Computed values

Ga2S2Te (space group I4_1md, no. 109), -1.2% (001) biaxial strain by PBEsol → me* 0.36 m_0
ordered SnZr0.5Hf0.5O3 (space group P4/mmm, no. 123) by mBJ (remark: doubtful) → hole conductivity effective mass (directional harmonic mean) 0.508 m_0